{"compound": "orthorhombic CsNaBi2Ti4O12", "space_group": "#38", "method": "r²SCAN", "volume [Å^3/atom]": 13.9}
{"compound": "tetragonal Ir8Li3MgGe4", "space_group": "#139", "method": "r²SCAN", "theoretical bandgap energy [eV]": 0.00}